First-principles data

compound; space group; case; theory; remark; result
orthorhombic PdSr2Ba; Cmcm; -; HSE12s; -; N(E) within ~0.2 eV of E_F 0.520 states/eV per atom
monoclinic Ag3ScAsPO8; Cm; -; DFT (r2SCAN); doubtful: the cell and its end members may not have kept one structure; energy relative to the composition-weighted average of ScAg3As2O8 and ScAg3P2O8 in their C2/m forms 4.231 meV atom⁻¹
orthorhombic Al8Ir2Ti; Immm; Pb_Al center (next to 7 Al, 3 Ir and 1 Ti), x_Pb = 2.5%; BEEF-vdW; doubtful: the average over energy may be far from the value at the Fermi level itself, and can even change the other way; N(E) within ~0.4 eV of E_F 0.335 states/eV per atom
rhombohedral TlVF2 (11-20) surface; R-3m; 9.8 Å thick film; PBEsol+DMFT; -; "maximum long-time d-shell magnetic moment in the paramagnetic phase 2.984 μB; largest unscreened (instantaneous) d-shell local moment 3.015 μB"
LaZnPO; P4/nmm; (100) surface, 10.0 Å film; DFT (r2SCAN); -; ionization energy 3.96 eV
tetragonal MnLiSb; P4/nmm; S_Sb center, substitution level 1/8; hybrid DFT (HSE06); -; "calculated largest energy gap near the Fermi level 1.065 eV; calculated highest occupied to lowest unoccupied eigenvalue gap 0.000 eV"
Fe4Pd5; I4/mmm; -; HSE12; -; "N(E) within ~0.2 eV of E_F 0.287 states/eV per atom; electron spin polarization in an energy window around E_F -25.80 %; largest atomic spin magnetic moment 3.568 μB"
monoclinic Zr2Y3CaN6; C2/m; neutral V_N center (next to 2 Ca, 3 Y and 1 Zr), 36-atom cell, μ_i = μ_i(pure element); DFT (r2SCAN); -; defect formation energy 3.87 eV
trigonal Al4Ga2N3P3; P3m1; Sn_Ga center (4-fold site), substitution level 1/8; WC; doubtful: it includes the strain energy of another functional's geometry; ΔE_sub 1.67 eV
tetragonal BiMnO4 (110) surface; I41/amd; 10.2 Å thick film; HISS; -; total magnetic moment per atom 0.33 μB/atom
cubic InY3O; Pm-3m; Sn_In center, substitution level 1/8; N12; -; ΔE_sub -0.33 eV
rhombohedral Ga2Zn2SrBa2 (11-20) surface; R-3m; 6.7 Å thick film; optB88-vdW; -; N(E) within ~0.2 eV of E_F 0.762 states/eV per atom